DFT results

hydroxylated α-Al2O3(1-102), with 4.1 terminal OH and 4.1 bridging OH per nm², C atom (in C3H9Si; bonded to 3 H and Si; one of 3 alike) of the adsorbed product of the step O-H* + SiMe3(NMe2) → O-SiMe3* + HNMe2, coverage 0.82 per nm² | HSE06 ΔSCF on r2SCAN+rVV10 geometries (remark: not checked against measurements; the product may have lower forms) | C 1s binding energy shift vs. C bound to 3 H and Si in gas-phase DMATMS -0.98 eV
dehydrated a-SiO2 (strained, exposed Si sites, 1.4 free OH nm⁻²), C atom (in C2H3O2; bonded to 3 H and C) of reacted acetic acid (split into C2H3O2 (on Si) and H (on O)), θ = 0.69 nm⁻² | r2SCAN ΔSCF on r2SCAN+rVV10 geometries (remark: not checked against measurements; one small patch, and a learned potential made the glass; the surface is metastable, as it has a lower form; other products may be lower) | C 1s core-level shift with respect to C bound to 3 H and another C in gaseous AcOH 0.01 eV | C 1s BE shift due to initial-state effects (ref. C bound to 3 H and C in AcOH vapour) 0.66 eV | core-hole screening contribution to the C 1s binding energy shift with respect to C bound to 3 H and another C in gaseous AcOH -0.65 eV